Calculated properties

a collision-limit estimate on r²SCAN-D4//PBE0-D3(BJ) predicts that the gas-phase reaction BF3(SMe2) → BF3 + Me2S (remark: not checked against measurements) has a common logarithm of an upper bound on the high-pressure-limit rate constant in s⁻¹ at 200 °C of 12.2.
a collision-limit estimate on ωB97M-V//PBE0-D3(BJ) gives the gas-phase reaction BiH2(SiMe3) → BiH2 + SiMe3 (remark: not checked against measurements) a common logarithm of an upper bound on the high-pressure-limit rate constant in s⁻¹ at 200 °C of -7.7, a common logarithm of an upper bound on the high-pressure-limit rate constant in s⁻¹ at 300 °C of -3.2 and a common logarithm of an upper bound on the high-pressure-limit rate constant in s⁻¹ at 400 °C of -0.2.
a collision-limit estimate on PBE0-D3(BJ) gives the gas-phase reaction PCl2(NHMe) → PCl2 + NHMe (remark: not checked against measurements) a common logarithm of an upper bound on the high-pressure-limit rate constant in s⁻¹ at 200 °C of -15.4, a common logarithm of an upper bound on the high-pressure-limit rate constant in s⁻¹ at 300 °C of -9.4 and a common logarithm of an upper bound on the high-pressure-limit rate constant in s⁻¹ at 400 °C of -5.2.
a collision-limit estimate on r²SCAN-D4//PBE0-D3(BJ) predicts that the gas-phase reaction GeH2(NH2Me) → GeH2 + MeNH2 (remark: not checked against measurements) has a common logarithm of an upper bound on the high-pressure-limit rate constant in s⁻¹ at 200 °C of 3.9, a common logarithm of an upper bound on the high-pressure-limit rate constant in s⁻¹ at 300 °C of 6.2 and a common logarithm of an upper bound on the high-pressure-limit rate constant in s⁻¹ at 400 °C of 7.8.
a collision-limit estimate on r²SCAN-D4//PBE0-D3(BJ) gives the gas-phase reaction ReO3(OEt) → ReO3 + OEt (remark: not checked against measurements) a common logarithm of an upper bound on the high-pressure-limit rate constant in s⁻¹ at 200 °C of -25.1, a common logarithm of an upper bound on the high-pressure-limit rate constant in s⁻¹ at 300 °C of -17.3 and a common logarithm of an upper bound on the high-pressure-limit rate constant in s⁻¹ at 400 °C of -11.8.
a collision-limit estimate on CCSD(T)//PBE0-D3(BJ) predicts that the gas-phase reaction ZrF2Cl2 → ZrF2Cl + Cl (remark: not checked against measurements) has a common logarithm of an upper bound on the high-pressure-limit rate constant in s⁻¹ at 200 °C of -36.1, a common logarithm of an upper bound on the high-pressure-limit rate constant in s⁻¹ at 300 °C of -26.9 and a common logarithm of an upper bound on the high-pressure-limit rate constant in s⁻¹ at 400 °C of -20.4.
a collision-limit estimate on ωB97M-V//PBE0-D3(BJ) gives the gas-phase reaction InCl2(OMe) → InCl(OMe) + Cl (remark: not checked against measurements) a common logarithm of an upper bound on the high-pressure-limit rate constant in s⁻¹ at 200 °C of -23.6, a common logarithm of an upper bound on the high-pressure-limit rate constant in s⁻¹ at 300 °C of -16.6 and a common logarithm of an upper bound on the high-pressure-limit rate constant in s⁻¹ at 400 °C of -11.6.
a collision-limit estimate on ωB97M-V//PBE0-D3(BJ) predicts that the gas-phase reaction In(NMe2)(OH)2 → In(OH)2 + NMe2 (remark: not checked against measurements) has a common logarithm of an upper bound on the high-pressure-limit rate constant in s⁻¹ at 200 °C of -5.6, a common logarithm of an upper bound on the high-pressure-limit rate constant in s⁻¹ at 300 °C of -1.3 and a common logarithm of an upper bound on the high-pressure-limit rate constant in s⁻¹ at 400 °C of 1.8.